DFT results

HSE06 with spin-orbit coupling run on hexagonal KPbP (P6₃mc) finished: difference between the direct and fundamental band gaps (HSE06+SOC) = 0.06 eV, HSE06 band gap reduction due to spin-orbit coupling = 0.15 eV
HSE06 with spin-orbit coupling run on CuIn3As2Se2 (P-4m2) finished: difference between the direct and fundamental band gaps (HSE06+SOC) = 0.00 eV, HSE06 band gap reduction due to spin-orbit coupling = 0.09 eV
HSE06 with spin-orbit coupling run on tetragonal LaBiOSeS (P4/nmm) finished: difference between the direct and fundamental band gaps (HSE06+SOC) = 0.00 eV, HSE06 band gap reduction due to spin-orbit coupling = 0.46 eV
HSE06 with spin-orbit coupling run on Hg3(BH4)2Te2 (C2) finished: difference between the direct and fundamental band gaps (HSE06+SOC) = 0.00 eV, HSE06 band gap reduction due to spin-orbit coupling = 0.16 eV
HSE06 with spin-orbit coupling run on Cu2CdGeTeSe3 (Cm) finished: difference between the direct and fundamental band gaps (HSE06+SOC) = 0.00 eV, HSE06 band gap reduction due to spin-orbit coupling = 0.12 eV
HSE06 with spin-orbit coupling run on cubic Bi₂O₃ (bismuth oxide) (Fd3̄m) finished: difference between the direct and fundamental band gaps (HSE06+SOC) = 0.19 eV, HSE06 band gap reduction due to spin-orbit coupling = 0.41 eV